Task: estimate the r²SCAN on r²SCAN+rVV10 geometries result for the reaction Zn-O + HCl → Zn-Cl + H-O of one molecule with one Zn-O bond in Zn2SiO4 in the amorphous state (at one 2.04 Å bond picked for a low transition state, with the attacked Zn bonded to 5 O, and the leaving O to 1 Si and 2 Zn at angles of 104° and 125° to the bond) (remark: the same calculation in r2SCAN+rVV10 missed its lab check on reaction energies; a learned potential made the glass; other bonds change too; the search is unsure in glasses with a metal; the molecule falls apart with no barrier; includes a settling of the glass itself).
Answer: energy of reaction from the separated gas molecule and glass, negative when energetically favored -1.39 eV

Q: What does r²SCAN on r²SCAN+rVV10 geometries give for a C atom (bonded to H and 2 C, and to Si of the surface) of intact adsorbed Ru(EtCp)2 on bare (0001)-oriented β-Si3N4 surface (coverage 0.67 per nm²) (remark: the surface is metastable, as it has a lower form; partly dissociated, with a bond stretched by over 18%)?
A: The Bader atomic charge q(C) in the electronic ground state is -0.65 e, the Bader charge on core-ionised C, counting the hole's positive charge is -1.35 e and the change in adsorbate Bader electron population from the ground state to the core-hole state (overestimates electron transfer) is 0.34.

Task: estimate the hybrid DFT (HSE06) result for the F-decorated O vacancy close to the interface of Si4O5N2 on Si(001) (4.7 Å into the amorphous Si4O5N2 from interface 1) (remark: one site in one model; its depth differs with its charge; not checked against measurements).
Answer: energy released on binding a free F atom, with the defect in charge state 0 both before and after 5.71 eV and binding energy Eb with respect to a free F atom (EF at the Si CBM, Eb > 0 if bound) 5.71 eV

Task: estimate the r²SCAN-D4/SMD//B3LYP-D4 result for the aqueous cleavage of the Si-Si bond of Si(OH)F-Si on an edge of a ten-atom silicon cage capped with H, as on a (100) face (a cluster model of silicon), by water (helped by NH3) (3 further explicit waters, etchant at 1 mol/L, associative path) (remark: this method missed its lab check; the change with temperature is unreliable).
Answer: log10(k_Eyring/s⁻¹) per bond at 80 °C with 1 mol/L etchant 5.8

Q: What does r²SCAN+rVV10 give for NF3 on fluorinated rutile SnO2(110) (4.7 terminal F and 4.7 bridging F per nm²) (coverage 0.78 per nm², intact)?
A: The net Bader charge of the adsorbate is 0.01 e and the adsorption-induced change in vacuum level, ΔE_vac is -0.16 eV.

Q: What does hybrid DFT (HSE06) give for a N interstitial in HZO [Pc] (net spin 0 μB at charge +5 and 1 μB at charge +4, in a metastable form at charge +4) (remark: one charge is never the lowest (negative U); an unsure charge correction; a lower structure may be missing)?
A: The mass-weighted displacement ΔQ between charge states +5 and +4 is 6.04 amu^½ Å and the max. atomic displacement, +5/+4 is 0.72 Å.

Q: What does RPBE on r²SCAN geometries give for interstitial Ir (Ir_i) diffusion in dinickel silicide [Pnma] (axes b < a < c) (remark: not checked against measurements; the whole cell distorts, so it may depend on the cell's size)?
A: The migration barrier Em (∥ [010]) is 1.61 eV, the barrier to long-range 3D migration is 1.68 eV and the highest saddle-point energy along the Ir diffusion path relative to bulk Ir is 4.25 eV.

Task: estimate the rev-vdW-DF2 result for the band of the bend of OH bonded to Si (the higher in wavenumber of 2 such; one mode per cell) at the reacting site after the step O-H* + Hf(MeCp)2Me(OMe) → O-Hf(MeCp)Me(OMe)* + MeCpH on α-cristobalite SiO2(101) surface with 4.9 single silanol groups per nm² (1.6 nm² cell) (remark: not checked against measurements; the product may have lower forms).
Answer: IR intensity per cell from the dynamic dipole normal to the surface 1.9 km/mol

Q: What does DFT (LDA) give for polar orthorhombic (Pca21) Hf0.5Zr0.5O2 with Ho on 6.25% of the cation sites and compensating vacancies on 1.56% of the O sites (stress-free, one quasi-random Hf15Zr15Ho2O63 cell, uniform polarization reversal with the polar and spacer layers swapping roles) (remark: the same calculation in r2SCAN+rVV10 missed its lab check; real films switch at far lower fields)?
A: The Ec (intrinsic, max. path slope, forward) is 9.5 MV/cm and the intrinsic Ec from the steepest slope of the path (backward) is 8.1 MV/cm.

Q: What does PBE0-D3(BJ)/SMD//B3LYP-D4 give for the Zr-O bond-breaking reaction in wet etching of Zr silicate by aqueous H3PO4 (cluster model ZrF3-OSi(OH)3) (3 further explicit waters, etchant at 1 mol/L, a path on which the metal first binds the new group) (remark: this method missed its lab check; the change with temperature is unreliable; the metal has fewer neighbors than in many solids, so may react far more easily than its film; the metal may hold too few waters; ωB97M-V's barriers on metals are below measured ones; forms with a further bridge, which can be much lower, were left out)?
A: The log10(k_Eyring/s⁻¹) per bond at 80 °C with 1 mol/L etchant is 7.6 and the log10(k_Eyring/s⁻¹) per bond at 160 °C with 1 mol/L etchant is 8.6.

Task: estimate the rev-vdW-DF2 result for an ordered monolayer of the carboxylic acid C5H10O2 (R-COOH → RCOO* + ½ H2, R = butyl) on adsorbate-free Al(111) surface (4.84 molecules per nm², 1 per cell).
Answer: tail gauche bond count 0 per cell, mean count of surface attachment bonds 2 per molecule and average adsorbate–substrate bond length d(O–Al) 1.92 Å

Task: estimate the HISS result for Ag at the Zn position in zinc blende ZnS [F-43m] (net spin 1 μB at charge 0 and 0 μB at charge -1) (remark: such values missed their lab check).
Answer: full width at half maximum of the emission band at 0 K for electron capture at charge 0 0.22 eV and 0 K emission peak width (FWHM) for capture of a VBM hole by the -1 charge state 0.20 eV

Q: What does ωB97M-V/SMD//B3LYP-D4 give for TS1 for Si–O bond cleavage in SiF3-OSiH3 (SiO2 cluster model) by aqueous HF2⁻ (6 further explicit waters, etchant at 1 mol/L, associative path; at this point: Si-F forms and H transfer)?
A: The Wiberg index of the scissile Si–O bond to the leaving group is 0.77, the net atomic charge of the silicon centre from intrinsic atomic orbitals is 2.09 e, the charge of the departing O atom in the intrinsic atomic orbital basis is -1.01 e and the Wiberg bond index (WBI) for the incipient Si–F bond is 0.14.

Task: estimate the r²SCAN molecular dynamics result for the recoil ejection of HfF from the surface of initially bare amorphous HfO2, then modified (O replaced by 2 F: 2.5 per nm²) (kick along the outward normal to the group HfF as a whole, which has 2 Hf-O and 2 Hf-F bonds to the surface and whose Hf lies 1.83 Å below the highest atom, 1.19 nm² cell at 0 K, one trajectory after a recoil of 17.18 eV, the departing fragment being the kicked atoms with any ligands that hung on them, less any that have broken away) (remark: a learned potential made the glass).
Answer: restoring force acting on the outgoing fragment, t = 144.86 fs 3.05 eV/Å and restoring force acting on the outgoing fragment, t = 177.14 fs 2.12 eV/Å

Task: estimate the r²SCAN with semicore states result for an O atom (bonded to 3 In at 2.08 to 2.13 Å) in amorphous In-Ga-O with In:Ga = 1:1 (defect-free, quenched sample 7) (remark: such values missed their lab check; a learned potential made the glass).
Answer: ¹⁷O quadrupolar coupling constant C_Q 5.97 MHz

Task: estimate the DFT (r2SCAN) result for diffusion of the interstitial H in bulk fluorite CoSi2 (remark: not checked against measurements).
Answer: diffusion barrier 0.20 eV

Task: estimate the rev-vdW-DF2//r²SCAN+rVV10 result for the ligand transfer F* + AlCl(CH3)2 → CH3* + AlFCl(CH3), which hands CH3 to a top Ga atom (originally bonded to 3 N and 3 F) on GaN(0001) with F:Ga(top) = 3:4 (1.40 nm² cell) (remark: not checked against measurements; the polar slab has an unscreened field).
Answer: reaction energy before product desorption, relative to the separated reactants -3.92 eV and energy change of reaction at infinite separation of reactants and products, using the lowest-energy form of the surface found -1.05 eV

Task: estimate the rev-vdW-DF2 with HSE06 band edges result for a Na interstitial in Bi3SbTe6 [R-3m] (an ordered alloy, with the pure elements as reservoirs) (remark: a lower state may be missing; not checked against measurements).
Answer: midgap formation energy -0.87 eV and favored charge state for the Fermi level at the gap center 1 e

Q: What does DFT (r2SCAN) give for a single layer of SnS-type SnGeSSe with Ge and S in the upper sublayer and Sn and Se in the lower sublayer (relaxed from a polar start) (remark: not checked against measurements)?
A: The Z_eff per metal atom over its polar displacement is 4.0 e.

Q: What does hybrid DFT (HSE06) give for K at the Ge position in cristobalite-like germanium diselenide [I-42d] (remark: this charge state isn't settled)?
A: The nearest-neighbor K-Se distance (charge state +3) is 3.14 Å, the K dopant offset from the lattice site at q = +3 is 2.29 Å, the nearest-neighbor K-Se distance (charge state +2) is 3.09 Å, the K dopant offset from the lattice site at q = +2 is 2.29 Å, the nearest-neighbor K-Se distance (charge state +1) is 3.09 Å and the K dopant offset from the lattice site at q = +1 is 2.57 Å.

Task: estimate the r²SCAN with HSE06 band edges result for a Mn interstitial in 3C-gallium(III) phosphide (remark: a lower state may be missing; less sure for a partly filled d or f shell).
Answer: transition level ε(2+/+) measured from the VBM 1.08 eV, transition level ε(2+/+) measured down from the CBM 1.18 eV, transition level ε(+/0) measured from the VBM 1.64 eV and transition level ε(+/0) measured down from the CBM 0.62 eV

Task: estimate the HSE06 on r²SCAN geometries result for a Ga atom (bonded to 4 O; 3.54 Å from the defect) at an O vacancy (charge +2; the missing O was bonded to 2 In, 1 Ga and 1 Zn; nearest metals Ga at 1.6 Å, Zn at 1.9 Å, In at 2.5 Å, In at 2.7 Å and In at 3.3 Å) in a-InGaZnO (In:Ga:Zn = 2:1:2) (remark: such values missed their lab check; a learned potential made the glass; includes a lasting rearrangement of the glass).
Answer: ⁷¹Ga C_Q -23.5 MHz

Task: estimate the LAK on r²SCAN geometries result for an H that isn't a hydroxyl's at an O vacancy holding one H (charge 0; with one electron trapped on metals) in a-InGaZnO4 at a low density of 5.53 g/cm³ (remark: not checked against measurements; a learned potential made the glass; such forms are almost never the stable ones; most sites may ionize in a larger cell; some sites aren't minima in HSE06).
Answer: ¹H isotropic hfc, mean over 6 sites where it bonds to 1 In and 1 Zn 97 MHz and isotropic ¹H hyperfine coupling, mean over the 3 sites where it's bonded to 2 Zn 126 MHz

Q: What does r²SCAN+rVV10 give for zinc blende AlN with Ga on 4.17% of the cation sites and Y on 4.17% of the cation sites (stress-free, one quasi-random Al44Ga2Y2N48 cell) (remark: not checked against measurements)?
A: The cell length a is 4.407 Å.